Computed values

According to hybrid DFT (HSE06), Cs$_2$AlF$_5$ [#123] has a calculated band-gap energy of 7.67 eV.
At the hybrid DFT (HSE06) level, Sc$_3$AgAl$_3$Ge$_2$ (10$\bar{1}$0) [#189] (film thickness 5.8 Å) shows a calculated band-gap energy of 0.00 eV.